Calculated properties

With TASK, we obtain for C substituting for O, with H added, near the a-SiO₂/a-InGaZnO₄ interface (2.2 Å into the amorphous InGaZnO4 from interface 2) (remark: one site in one model; a metastable level in HSE06; the glass itself may hold the carrier; the passivant doesn't stay bonded at the defect; includes a wider rearrangement of the stack; an unsure charge correction; the same calculation in HSE06 missed its lab check) a transition level above valence band of amorphous InGaZnO4 (+7/+5) of 2.44 eV and a transition level above valence band of amorphous InGaZnO4 (+4/+3) of 0.90 eV.
With r2SCAN, we obtain for N substituting for O, with F added, near the a-Al₂O₃/a-InGaZnO₄ interface (2.5 Å into the amorphous InGaZnO4 from interface 1) (remark: one site in one model; a metastable level in HSE06; the glass itself may hold the carrier; the same calculation in HSE06 missed its lab check) a transition level above valence band of amorphous InGaZnO4 (0/-1) of 0.47 eV.